Within LAK, a neutral antimony antisite on the tellurium site (6-fold site) in a sheet of Bi2Sb2Se3Te3 (supercell of 20 atoms) is found to have an ionisation energy of 5.22 eV.

Within HSEsol, the CaCs2F4 (001) surface (I4/mmm, No. 139) (film thickness 14.7 Å) is found to have a calculated band gap of 6.83 eV.

Within PBEsol+DMFT, FeB (I41/amd) is found to have a largest persistent d-electron local moment in the paramagnet of 1.080 μB, a largest unscreened (instantaneous) d-shell local moment of 1.962 μB and a ratio of the quasiparticle effective mass to the band mass of 2.962.

Germanium on the aluminum site in AlSr2BaO4F (I4/mcm, No. 140) (substituted fraction x = 1/4) was studied in r²SCAN, where its lattice parameter a equals 6.916 Å, its c lattice constant equals 11.33 Å, its average nearest-neighbor distance at the 4-coordinate dopant site equals 1.922 Å and its volume change per atom equals 1.581 %.

Within HSE06, K4RbCsBr6 (C2/m, No. 12) is found to have a calculated band gap of 5.50 eV.

A neutral zinc antisite on the scandium site (next to 4 Al, 3 Pd and 1 Zn) in Al2ZnPdSc4 (R-3m, No. 166) (32-atom supercell, elemental reference states) was studied in GGA-PBEsol, where its formation enthalpy equals 0.68 eV.

A neutral tungsten antisite on the tantalum site in WNb2TaC3 (R3m, No. 160) (supercell of 28 atoms) was studied in r²SCAN, where its average outward displacement of the defect's nearest neighbors equals -0.015 Å and its largest host-atom relaxation distance equals 0.028 Å.

the Au2YbSi2 (100) surface (I4/mmm, No. 139) (film thickness 4.3 Å) was studied in SG4 (remark: doubtful: it includes the strain energy of another functional's geometry), where its surface energy per unit area equals 1.16 J/m².

the Ga5Sc4Ca (110) surface (P4/mmm, No. 123) (film thickness 9.5 Å) was studied in r2SCAN+D3(BJ)-ATM+SOC, where its near-Fermi-level density of states (DOS, window half-width ≈ 0.2 eV) equals 0.543 states/eV per atom.

Boron on the oxygen site in Ti6CO2 (P-31m, No. 162) (substituted fraction x = 1/6) was studied in r²SCAN, where its lattice parameter a equals 5.219 Å, its c lattice constant equals 4.833 Å, its average nearest-neighbor distance at the 6-coordinate dopant site equals 2.188 Å and its volume change per atom equals 1.877 %.

Zr3Sc6S2O (C2/m, No. 12) was studied in MACE-MPA-0 (machine-learned potential), where its polycrystalline transverse sound velocity equals 2.624 km s⁻¹ and its Debye temperature derived from elastic moduli equals 321.5 K.

Within LDA, V3Ti5C2N2 (Cm, No. 8) is found to have a near-Fermi-level density of states (DOS, window half-width ≈ 0.4 eV) of 0.595 states/eV per atom.

N substituting for Se in Pt2AgSe4 (I41/amd) (1 in 16) was studied in HISS, where its near-Fermi-level density of states (DOS, window half-width ≈ 0.4 eV) equals 0.337 states/eV per atom.

A neutral oxygen interstitial in ordered ScTe0.5S0.5 (P63/mmc, No. 194) (32-atom supercell, elemental reference states) was studied in r2SCAN+rVV10, where its formation enthalpy equals -3.14 eV.

Within r²SCAN, ruthenium on the titanium site in β-AuTi3 (Pm-3n, No. 223) (substituted fraction x = 1/24) is found to have a lattice parameter a of 5.071 Å, an average nearest-neighbor distance at the 14-coordinate dopant site of 2.925 Å and a volume change per atom of -0.794 %.

Within GGA-PBEsol, the InAuNi2 (10-10) surface (P6mm, No. 183) (film thickness 5.8 Å) is found to have a vacuum work function of 4.44 eV.

Within LDA, the CuIr2Mg3 (100) surface (Cmmm, No. 65) (film thickness 4.3 Å) is found to have a near-Fermi-level density of states (DOS, window half-width ≈ 0.2 eV) of 0.444 states/eV per atom.

Gallium on the zinc site in ordered Mg0.5Zn0.5Sc (Fm-3m, No. 225) (substituted fraction x = 1/8) was studied in r²SCAN, where its lattice parameter a equals 6.902 Å, its average nearest-neighbor distance at the 8-coordinate dopant site equals 2.994 Å and its volume change per atom equals -0.220 %.

the Ni2YSb2 (100) surface (P4/nmm, No. 129) (film thickness 8.7 Å) was studied in MACE-MPA-0 (machine-learned potential), where its surface energy per unit area equals 0.66 J/m².

A neutral silver antisite on the indium site in In2Ag6Au (C2/m, No. 12) (36-atom supercell, elemental reference states) was studied in r2SCAN+SOC (remark: doubtful: it includes the strain energy of another functional's geometry), where its formation enthalpy equals 0.27 eV.

Measurements on undoped SnCa2O4 (Pbam) find a band gap of 5.05 eV. Within evGW0@r2SCAN, selenium on the tin site in SnCa2O4 (Pbam, No. 55) (substituted fraction x = 1/4) is found to have a calculated maximum bandgap in the neighbourhood of the Fermi energy of 4.155 eV and a calculated E_LUMO − E_HOMO of 4.155 eV.

Within HSE06, the (100) surface of CdZnSe2 (Pmn21) (4.1 Å film) is found to have a surface energy per unit area of 0.23 J/m².

Within GGA-PBEsol, the TaWVC3 (11-20) surface (P3m1, No. 156) (film thickness 7.6 Å) is found to have a near-Fermi-level density of states (DOS, window half-width ≈ 0.2 eV) of 0.541 states/eV per atom.

Sn substituting for Pt in Cr3PtN (Pm-3m) (14.3% Sn) was studied in GGA-PBEsol (remark: doubtful: the cells may be in different spin or electronic states, so their differences needn't come from the stated change), where its net spin magnetization integrated over the cell equals 2.878 μB.